First-principles data

[r2SCAN ΔSCF] amorphous InGaZnO_x (In/Ga/Zn molar ratio 1/2/1), O atom (neighbours Ga at 1.85 Å (which has 4 O), Ga at 1.86 Å (5 O), In at 2.23 Å (6 O)), pristine, quenched model 1 (remark: not checked against measurements; a learned potential made the glass): core-level O 1s binding-energy shift (relative to its element's mean in the defect-free film) = -0.21 eV
[PBEsol on r2SCAN+rVV10 geometries] a free-standing (001) film of 6 cation layers cut from polar orthorhombic (Pca21) Hf0.5Zr0.5O2, polar axis c, Hf and Zr in alternate planes, with 1 H2O taken up on each face and 1 × (H⁺ taken off on the positive face and H⁺ added on the negative face) per 26 Å² cell (remark: not checked against measurements; rough, as the bare film leaves this phase): energy change from the bare film (per cell, taking up H2O, negative if favorable) = -2.962 eV
[HSE06-D3//r2SCAN+rVV10] NO/Ge(100) adsorption system, bare p(2×2) substrate with buckled dimers, 0.78 intact molecules per nm² (remark: the same calculation in r2SCAN+rVV10 missed its lab check): adsorption energy (negative if bound) = -0.50 eV
[LAK on r2SCAN geometries] 4H-SiC (space group P6₃mc) in which Te replaces 2.78% of the C atoms (1.3×10²¹ cm⁻³), periodic array of neutral dopants, site beside 4 Si (hexagonal), at the undoped r2SCAN lattice, site symmetry m, no spin-orbit coupling (remark: not checked against measurements; another form is close in energy, and other methods may prefer it; the conduction band edge is ill-defined): shift on doping of the lowest level into which the conduction band edge splits = -0.943 eV, spectral weight of the lowest level into which the conduction band edge splits = 28 %, shift on doping of the second-lowest level into which the conduction band edge splits = -0.110 eV, spectral weight of the second-lowest level into which the conduction band edge splits = 51 %, shift on doping of the third-lowest level into which the conduction band edge splits = 0.317 eV, spectral weight of the third-lowest level into which the conduction band edge splits = 10 %
[DFT-HSE06] underdense amorphous InGaZnO₄ of density 5.53 g/cm³, O vacancy (charge +1; the missing O was bonded to 2 In and 1 Ga; nearest metals Ga at 1.8 Å, In at 2.4 Å, In at 3.0 Å, Zn at 3.1 Å and In at 3.4 Å) (remark: not checked against measurements; a learned potential made the glass; it may ionize in a larger cell): energy relative to the mean of the two neighbouring charge states (positive if this form is never stable) = 1.05 eV
[ωB97M-V/SMD//B3LYP-D4 with no outer waters] aqueous [BiF(H₂O)₇]²⁺ ion, dodecahedral, S = 0: Wiberg bond order from Bi to F = 0.47, lowest Wiberg bond order from Bi to water = 0.14, highest Wiberg bond order from Bi to water = 0.23
[DFT-r2SCAN] amorphous In-Zn oxide (In:Zn = 5:1), O atom (bonded to 4 In at 2.13 to 2.24 Å), defect-free, quenched sample 2 (remark: such values missed their lab check; a learned potential made the glass): quadrupole coupling C_Q of ¹⁷O = 2.03 MHz, field-gradient asymmetry η = 0.86
[B3LYP-D4/C-PCM] intermediate in the aqueous cleavage of the Ge-O bond of GeH(GeH3)2-OH (a cluster model of germanium) by HF, 3 further explicit waters, etchant at 1 mol/L, associative path; at this point: adduct: Ge-O distance (bond to the leaving group) = 2.515 Å, Ge-F distance (new bond) = 1.903 Å, angle between the new bond and the bond to the leaving group = 172 degrees